## PtSSe/ZrS$_2$ heterobilayer, PtSSe top layer (Se-Pt-S from below) offset by 7/12 of the cell's long diagonal from AbC CaB stacking, AbC AbC at 1/3, sites lettered bottom first, anions capitalized, common strained lattice
r2SCAN+rVV10 results
remark: not checked against measurements
total energy relative to the AbC AbC-stacked bilayer: 22.00 meV per unit cell
interlayer distance between facing atomic planes: 3.186 angstrom
electrostatic potential jump from the vacuum below to the vacuum above: -652.7 mV

## SnSe$_2$-supported ZrSSe layer (Se-Zr-S upward) in AbC CaB registry, sites labeled bottom to top, uppercase for anions and lowercase for cations, strained to the same lattice parameter
rev-vdW-DF2 results
remark: not checked against measurements; sensitive to the choice of valence shells
total energy relative to the AbC AbC-stacked bilayer: 87.96 meV per unit cell
interlayer distance between facing atomic planes: 3.639 angstrom